Simulation summary

DFT (LDA) gives a sheet of AlSe (space group C2/m) (2 layers) a conduction band minimum below the vacuum level of 3.8 eV.